Computed values

| Crystal | Case | Theory | Remark | O K-edge absorption onset at a cross section of 0.25 Mb [eV] | O K-edge XAS centroid (528–548 eV) [eV] | Energy position of peak 1 of 2 in the O K-edge X-ray absorption near-edge structure [eV] | Energy of the 2nd of 2 maxima in the oxygen K-edge X-ray absorption spectrum [eV] |
|---|---|---|---|---|---|---|---|
| amorphous InGaZnO₄ | O atom (neighbours Ga at 1.86 Å (which has 4 O), Zn at 1.99 Å (4 O), In at 2.14 Å (6 O); 2.71 Å from the defect) at an O vacancy (charge 0; the missing O was bonded to 3 In and 1 Zn; nearest metals In at 1.5 Å, In at 2.0 Å, In at 2.4 Å, Zn at 2.5 Å and Zn at 3.1 Å), 1 eV broadening applied, energy calibrant: measured ZnO peak | r2SCAN with a full core hole | such values missed their lab check; a learned potential made the glass | 531.56 | 538.53 | 534.4 | 538.2 |